Calculated properties

With DFT-LDA, we obtain for antipolar orthorhombic (Pbca) Hf0.5Zr0.5O2 with Er on 18.8% of the cation sites and compensating vacancies on 4.69% of the O sites (stress-free, one quasi-random Hf13Zr13Er6O61 cell) (remark: not checked against measurements; the antipolar phase is strongly distorted; a more distorted form of the stress-free antipolar phase is lower) a pseudocubic short-axis length of 5.046 angstrom, a pseudocubic lattice parameter b$_{pc}$, with a$_{pc}$ ≤ b$_{pc}$ ≤ c$_{pc}$ of 5.088 angstrom and a longest pseudocubic axis of 5.163 angstrom.

With ωB97M-V//ωB97X-D3(BJ), we obtain for the formation of the CO⁺/RhI(CO)$_{2}$⁻ ion pair in electron collisions with free RhI(CO)$_{3}$ molecules (remark: not checked against measurements) a thermodynamic threshold (T = 0 K) of 13.25 eV.

With LAK + Boltzmann transport with a constant mean free path, we obtain for LiIn in Fd-3m (structure optimized with r2SCAN) (remark: the same calculation in r2SCAN missed its lab check; the lattice has imaginary phonons at 295 K in one or more functionals; the mean Hall coefficient's sign depends on the scattering that is assumed) a low-field ordinary Hall constant at 295 K (positive if hole-like) of -1.14 ×10⁻¹⁰ m³/C.

With DD-r2SCAN, we obtain for a Rh atom occupying a Hf lattice site in monoclinic HfO$_{2}$ (N↑ − N↓ equivalent to 0 μB at q = -1 and 1 μB at q = -2) (remark: the host also self-traps holes; such values missed their lab check) a vertical transition energy for radiative hole capture, initial charge state -2 of 3.05 eV and a vertical optical transition energy for hole ionization at q = -1 of 5.85 eV.

With r2SCAN+rVV10//rev-vdW-DF2, we obtain for CH$_{3}$C(O)CC(CH$_{3}$)O* → CH$_{3}$C(C)O* + CH$_{3}$CO* on Ru/Si-terminated RuSi(110) with the CsCl structure (remark: the same calculation in rev-vdW-DF2 missed its lab check) an E$_{TS}$ − E$_{IS}$, with the adsorbed reactant as initial state of 0.99 eV.

Calculations on the band of the antisymmetric N-H stretch of NH2 bonded to Si (4 modes per cell) at the reacting site before the step N-H* + HfCl4 → N-HfCl3* + HCl on Si(100)-(2×1) surface made up of H–Si–Si–NH$_{2}$ dimers with all NH$_{2}$ groups on one side of the row (1.2 nm² surface cell) with rev-vdW-DF2 yield an intensity-weighted band centre (harmonic) of 3456 cm⁻¹.

With HSE06 hybrid DFT, we obtain for isolated tellurium adatom on an unsupported 2H-WTe$_{2}$ monolayer (remark: not checked against measurements) a binding energy of the free neutral atom to the sheet (positive if bound) of 1.04 eV.

Calculations on gaseous RhH2F (name: fluorodihydridorhodium) with ωB97M-V//ωB97X-D3(BJ) (remark: not checked against measurements; a species has a lower, rearranged form; a ground state's spin is unsure) yield an adiabatic ionization energy (AIE) including structural rearrangement of the cation of 9.30 eV.

Calculations on solid C3H6Cl6Si3 (SMILES Cl[Si]1(Cl)C[Si](Cl)(Cl)C[Si](Cl)(Cl)C1) (molecular crystal, sp. gr. P-1, Z(primitive) = 2) with PBE0-D4//rev-vdW-DF2 (remark: the same calculation in rev-vdW-DF2 missed its lab check on differences between like compounds; melting and decomposition are ignored) yield a log₁₀[p$_{vap}$(25 °C)/Pa] of -1.5, a log₁₀[p$_{vap}$(75 °C)/Pa] of 0.9, a log₁₀[p$_{vap}$(125 °C)/Pa] of 2.8, a log₁₀[p$_{vap}$(175 °C)/Pa] of 4.2 and a sublimation temperature at 1 Torr vapor pressure of 379 K.

Calculations on Al(C2H5)(acac) adsorbed on Al-terminated RuAl(100) (acac: acetylacetonate) with rev-vdW-DF2 yield an adsorbate net charge from Bader charge analysis of -1.18 e, a work-function difference between the surface with and without the adsorbate, one adsorbate per 1.61 nm² of 0.02 eV and a harmonic ν$_{max}$ of the adsorbate of 3048 cm⁻¹.

Calculations on monoclinic (P21/c) Hf0.5Zr0.5O2 with Ce on 6.25% of the cation sites (clamped to the polar phase's (001) plane at +2% biaxial strain, in its own lowest orientation, one quasi-random Hf15Zr15Ce2O64 cell) with DFT-LDA (remark: not checked against measurements) yield a ⟨ε^S⟩, static relative permittivity of 19.1, a clamped out-of-plane static permittivity, with the long and twofold axes both in the film plane of 21.8, a ⟨ε$_{∞}$⟩ of 5.26, a lowest principal static dielectric constant at constant strain of 16.3, an ε$_{2}$^S (static, ε$_{1}$^S ≤ ε$_{2}$^S ≤ ε$_{3}$^S, principal values) of 19.4 and a highest principal static relative permittivity at constant strain of 21.8.

With r2SCAN+rVV10, we obtain for a freestanding (011)-oriented ZrO$_{2}$ thin film 8 cation layers thick, cut from the ferroelectric orthorhombic Pca2_1 phase (polar along c, added OH⁻/H⁺ ion pairs at 2 per 38 Å² cell, anion on the positive face and cation on the negative) (remark: not checked against measurements) a cation layer 7–8 spacing change vs. bulk (layer 1 at the positive polar face) of -2.1 %.

With PBE0-D3(BJ)/SMD//B3LYP-D4, we obtain for the rupture of the Si–Cl bond in SiCl(OH)$_{2}$-Cl on reaction with F⁻ in aqueous medium (3 extra explicit H2O, [etchant] = 1 M, associative pathway) (remark: this method missed its lab check) a Gibbs free energy of association of the separated reactants into the reactant complex at 25 °C of -3.6 kJ mol⁻¹, a ΔG‡(TS1) vs. separated reactants (Si–F formation, 25 °C) of 33.7 kJ mol⁻¹, a Gibbs free energy of the intermediate (adduct) relative to the separated reactants at 25 °C of -23.7 kJ mol⁻¹, a relative free energy of TS2 at 25 °C (Si-Cl cleavage, separated reactants taken as zero) of -18.9 kJ mol⁻¹ and a relative free energy of the product complex (PC) at 25 °C, with the sum of the isolated reactants set to zero of -75.9 kJ mol⁻¹.

Calculations on Ag substituting for Ni at the Σ5 (310)[001] symmetric tilt grain boundary in CsCl-type NiAl (one solute atom per 0.78 nm²) with DFT (PBEsol) (remark: not checked against measurements) yield a min E$_{seg}$ vs. substitutional solute in bulk NiAl (E$_{seg}$ < 0: segregation favored) of -0.73 eV.

Calculations on N on Si's site in β-Si3N4 in P63/m (charge +2, spin 1/2, about Cs symmetry, nucleus: N with 3 Si at 1.72 to 1.76 Å, 2.77 Å from the atom with the most spin, mean of 2 alike) with DD-PBE0 on HSE06 geometries yield an a$_{iso}$(¹⁴N) of 6.57 MHz, a ¹⁴N anisotropic hyperfine constant b (A∥ = a + 2b) of 3.73 MHz, a ¹⁴N quadrupole coupling constant e²qQ/h of -1.91 MHz and a ∫(ρ↑ − ρ↓) dV over the atom's Voronoi cell of 0.064 electrons.

With LAK on r2SCAN geometries, we obtain for an O atom (bonded to 1 In and 3 Zn at 1.98 to 2.14 Å) in a-InZnO (In:Zn = 1:3) (melt-quench model no. 4, without defects) (remark: such values missed their lab check; a learned potential made the glass) a ¹⁷O quadrupolar coupling constant C_Q of -2.28 MHz.

Calculations on an F atom (in CF; bonded to C) of reacted CF2 (split into CF (on Ru) and F (on Ru)) on Ru(0001), with a quarter layer of O in hcp hollows (2×2) (coverage 0.99 per nm²) with RPBE ΔSCF on r2SCAN+rVV10 geometries (remark: its lab check passed, but had no case like this; other products may be lower) yield a F 1s BE (vs. E$_{F}$, one-point calibration to experiment) of 685.81 eV.

With TASK, we obtain for H interstitial close to the Si(001)/Al$_{2}$O$_{3}$ interface (6.4 Å into the amorphous Al2O3 from interface 2, the lower (001) face of Si against Al2O3, bonded to 1 O at charge +1, bonded to 2 Al at charge -1) (remark: one site in one model; shallow levels aren't counted) a charge state of lowest formation energy with E$_{F}$ at the silicon valence band edge of 1 e and a most stable charge state for a Fermi level at the Si conduction-band edge of -1 e.

With HSE06 on r2SCAN+rVV10 geometries, we obtain for the perovskite compound CaZrO$_{3}$ ((001)-oriented film under +1% biaxial strain, space group P21/m) (remark: not checked against measurements) a calculated bandgap of 5.66 eV.

Calculations on a rutile-type SnO$_{2}$(110) slab with 0.8 HCl per nm² adsorbed on its originally bare surface (1.29 nm² supercell) with HSE06//r2SCAN+rVV10 (remark: sensitive to the slab's thickness) yield a HOMO level of the slab's upper half relative to vacuum of -8.65 eV and a lowest unoccupied state in the upper half of the slab, referenced to the vacuum level of -6.19 eV.

Calculations on a homonuclear pair of neutral zinc atoms in isolation (pair energy minus the sum of the isolated-atom energies, lowest state found) with scalar-relativistic CCSD(T) (remark: not checked against measurements; less sure, as one determinant describes the pair poorly) yield an interaction energy at a separation of 0.9 Å of 168.1 eV.

Calculations on an Ag atom occupying a Ti lattice site in rutile (TiO$_{2}$) (N↑ − N↓ equivalent to 0 μB at q = +1 and 1 μB at q = 0) with HSE06 hybrid DFT (remark: the same atoms are lower as another defect; depends on the cell's size; from an extrapolated curve; such barriers missed their lab check, and real ones can be far lower) yield a classical barrier to electron trapping by the defect in charge state +1, from configuration-coordinate curves of 0.90 eV.

Calculations on the surface reaction SiH$_{4}$* → SiH$_{3}$* + H* on the Si-terminated MnP-type RhSi(011) surface (axes b < a < c) with harmonic transition-state theory on optB88-vdW//rev-vdW-DF2 (remark: the same calculation in rev-vdW-DF2 missed its lab check on barriers) yield a lg(k$_{fwd}$/s⁻¹) at 200 °C of 12.5, a lg(k$_{fwd}$/s⁻¹) at 300 °C of 12.6, a lg(k$_{fwd}$/s⁻¹) at 400 °C of 12.7, a log10 k$_{b}$ (s⁻¹ per site, unit coverages) at 300 °C of 4.9 and a log10 of the reactive uptake coefficient per gas-surface collision at T = 300 °C of -0.1.

With optB88-vdW//rev-vdW-DF2, we obtain for the reaction CH2CHC* + O* → CHCHC* + OH* on Co(0001) (remark: not checked against measurements) a reaction energy with each species adsorbed separately of 0.28 eV.

With CCSD(T)//ωB97X-D3(BJ), we obtain for the gas-phase DEA reaction LuCl$_{3}$ + e⁻ → LuCl$_{2}$⁻ + Cl (remark: not checked against measurements) a thermodynamic threshold (T = 0 K) of 3.34 eV.

With PBEsol at r2SCAN's lattice, we obtain for the O interstitial in zinc-blende GaAs (q = 0, point group C1) an O-As bond distance at the defect in the 64-site cell with one k-point of 1.782 angstrom.

With r2SCAN-D4//ωB97X-D3(BJ), we obtain for the gas-phase ion-pair formation e⁻ + NbO2Cl → NbO2⁺ + Cl⁻ + e⁻ (remark: not checked against measurements) a thermodynamic threshold (T = 0 K) of 9.04 eV.

Calculations on a (31-43) twin boundary in MoP with the WC structure with r2SCAN meta-GGA (remark: not checked against measurements) yield an ideal work of separation of 2.77 J/m2.

Calculations on shear displacement of 1/3[1-100] across the (0001) slip plane in Os in P6$_{3}$/mmc with PBEsol on r2SCAN geometries (remark: not checked against measurements) yield an unstable stacking energy, atoms relaxed only perpendicular to the fault plane of 1355 mJ/m² and a generalised stacking fault energy at complete slip, with relaxation restricted to the normal direction of 792 mJ/m².

With HSE06 hybrid DFT, we obtain for a P atom occupying a N lattice site paired with a vacant N site in wurtzite GaN (charge 0, spin 1/2, about Cs symmetry, nucleus: Ga with 4 N at 1.94 to 1.95 Å, 3.2 Å from the atom with the most spin, mean of 2 alike) a ⁶⁹Ga quadrupole coupling constant of -2.57 MHz, an asymmetry of the EFG tensor of 0.72, a ∫(ρ↑ − ρ↓) dV over the atom's Voronoi cell of 0.006 electrons, a net s-electron spin within the atom's projector augmented-wave sphere of 0.002 electrons, a PAW-sphere p spin population of the atom of 0.003 electrons and a N$_{d}$↑ − N$_{d}$↓ in the atom's PAW sphere of 0.001 electrons.

Calculations on vacant O site in amorphous In–Ga–Zn oxide (In:Ga:Zn = 10:1:1) (E$_{F}$ at CBM, ½O$_{2}$ as reference state, 177-atom structure no. 1) with HSE06 (relaxed in HSE06) (remark: a learned potential made the glass; not checked against measurements) yield an E$_{f}$ + E$_{m}$ (lowest formation energy, long-range migration barrier), q = +2 of 2.89 eV.

With ωB97X-D3(BJ), we obtain for gaseous CH2FI (name: fluoroiodomethane) a center–ligand internuclear distance R(C–H) of 1.088 angstrom, a C–F separation of 1.366 angstrom, a C–I separation of 2.128 angstrom, a F-C-H bond angle (min.) of 109 degrees, a ∠(F–C–H)_max of 110 degrees and a F–C–I angle of 111 degrees.